Simulation summary

| Crystal | Space group | Case | Method | Remark | ¹⁴N quadrupole coupling constant e²qQ/h [MHz] | Site spin magnetisation (Voronoi-cell integration) [electrons] |
|---|---|---|---|---|---|---|
| c-BN | - | silicon substitutional on boron next to a vacancy on the nitrogen sublattice, charge +1, spin 1/2, about Cs symmetry, nucleus: N with 4 B at 1.55 to 1.57 Å, 1.55 Å from the atom with the most spin, mean of 2 alike | r2SCAN on HSE06 geometries | - | 0.41 | 0.021 |
| AlN | - | calcium substitutional on aluminum next to an oxygen substitutional on nitrogen, charge +1, spin 1/2, about C1 symmetry, nucleus: N with 4 Al at 1.85 to 1.91 Å, 2.81 Å from the atom with the most spin | r2SCAN on HSE06 geometries | - | -0.14 | 0.061 |
| wurtzite GaN | P63mc | Ca on Ga's site next to Cd on Ga's site, charge +1, spin 3/2, about C1 symmetry, nucleus: N with 2 Ga at 1.91 Å, 1 Cd at 2.16 Å and 1 Ca at 2.25 Å, 3.83 Å from the atom with the most spin | r2SCAN on HSE06 geometries | a state with opposed spins is lower; the ground state is unsure | 3.41 | 0.624 |